First-principles data

GaAl4AsSb4 (R3m), Te substituting for Sb (site 3 of 4), 1 in 28
functional: HSE06 hybrid DFT
remark: doubtful
substitution energy: 0.03 eV

HfTeH2 (R3m, rhombohedral), Te-site Sb (Sb_{Te}), 1 in every 16 substituted
functional: r2SCAN+rVV10
remark: doubtful
substitution energy: 1.33 eV

Ga4Al4NP7 (P1, triclinic), Ga-site Cd (Cd_{Ga}) (site 1 of 4), 1 in every 8 substituted
functional: r2SCAN meta-GGA
substitution energy: 1.74 eV

ordered Ga0.875Al0.125Te0.5Se0.5 (P3m1, trigonal), Ga-site Pb (Pb_{Ga}) (site 5 of 7), 1 in every 21 substituted
functional: MACE-MPA-0 (machine-learned potential)
remark: doubtful: it includes the strain energy of another functional's geometry
substitution energy: 0.81 eV

ordered Cd0.8Hg0.2S0.6Te0.4 (Cm, monoclinic), Te-site Sb (Sb_{Te}) (site 1 of 2), 1 in every 6 substituted
functional: r2SCAN meta-GGA
substitution energy: 1.57 eV

ordered Cd0.5Hg0.25Zn0.25S (P-4m2, tetragonal), S-site Te (Te_{S}) (next to 2 Cd and 2 Hg), 1 in every 16 substituted
functional: HSE06 hybrid DFT
remark: doubtful: it includes the strain energy of another functional's geometry
substitution energy: 0.47 eV

Na2AgSbCl6 (R3, rhombohedral), Ag-site Mg (Mg_{Ag}), 1 in every 4 substituted
functional: BEEF-vdW
remark: doubtful: it includes the strain energy of another functional's geometry
substitution energy: -1.63 eV

Zr2TiNi4Sb4 (I-42m), Pb substituting for Sb (site 1 of 2), 1 in 12
functional: PET-OMat-S (machine-learned potential)
substitution energy: 1.24 eV

Ti2Ni2Al (P4/mbm, tetragonal), Ni-site Ag (Ag_{Ni}), 1 in every 12 substituted
functional: DFT (PBEsol)
substitution energy: 1.35 eV

Pd2Si (P31m, trigonal), Si-site Co (Co_{Si}) (site 2 of 2), 1 in every 9 substituted
functional: MACE-MPA-0 (machine-learned potential)
substitution energy: 2.40 eV

Th3P4-type Zr3N4, Zr-site Re (Re_{Zr}), 1 in every 12 substituted
functional: BEEF-vdW
substitution energy: 5.47 eV

gahnite (ZnAl2O4), Zn-site Nb (Nb_{Zn}), 1 in every 8 substituted
functional: DFT (PBEsol)
substitution energy: 3.85 eV

anatase TiO2 (I4_1/amd, tetragonal), Ti-site Ru (Ru_{Ti}), 1 in every 10 substituted
functional: DFT (PBEsol)
substitution energy: 7.43 eV

YScB4 (P6/mmm, hexagonal), Y-site Zr (Zr_{Y}), 1 in every 9 substituted
functional: DFT (PBEsol)
substitution energy: -1.12 eV

Ba3Ti2PbO9 (P-3m1, trigonal), O-site N (N_{O}) (next to 2 Ti), 1 in every 18 substituted
functional: SevenNet-l3i5 (machine-learned potential)
substitution energy: 4.86 eV

PdAl (P213), Fe substituting for Al, 1 in 16
functional: HSE06 hybrid DFT
substitution energy: 1.82 eV

WB (C2/c, monoclinic), W-site Pt (Pt_{W}), 1 in every 14 substituted
functional: DFT (PBEsol)
substitution energy: 1.90 eV

RuRhPt2Al4 (P4mm), Mn substituting for Ru, 1 in 4
functional: BLYP
remark: doubtful: it includes the strain energy of another functional's geometry
substitution energy: 1.30 eV

RbAgHgSe2 (C2/m, monoclinic), Ag-site Ni (Ni_{Ag}), 1 in every 6 substituted
functional: DFT (PBEsol)
substitution energy: 0.63 eV

ZrGaSe (P4/nmm, tetragonal), Se-site P (P_{Se}), 1 in every 8 substituted
functional: PET-OMat-S (machine-learned potential)
substitution energy: 0.70 eV

YPdAl5 (P4/mmm, tetragonal), Pd-site Zn (Zn_{Pd}), 1 in every 4 substituted
functional: r2SCAN+SOC
substitution energy: 2.69 eV

Sr2Ti3O8 (C2/m, monoclinic), Ti-site Sc (Sc_{Ti}) (site 2 of 2), 1 in every 6 substituted
functional: PET-OMat-S+D3(BJ) (machine-learned potential)
substitution energy: 1.00 eV

ordered HfSe1.5Te0.5 (Pm, monoclinic), Se-site Sb (Sb_{Se}) (site 2 of 3), 1 in every 12 substituted
functional: rVV10
substitution energy: 2.30 eV

BaMgAg (Pnma), Li substituting for Mg, 1 in 8
functional: r2SCAN+SOC
remark: doubtful: it includes the strain energy of another functional's geometry
substitution energy: 0.05 eV